| formula | symmetry | case | theory | softest optical mode frequency at q = 0 (negative if unstable) [cm-1] |
|---|---|---|---|---|
| cubic Al$_{4}$SbP$_{3}$ | #215 | +2% uniaxial deformation along [001] | GFN1-xTB (tight binding) | 75.45 |
| hexagonal LaY | #187 | - | PET-MAD-S 1.6 (machine-learned potential) | 64.75 |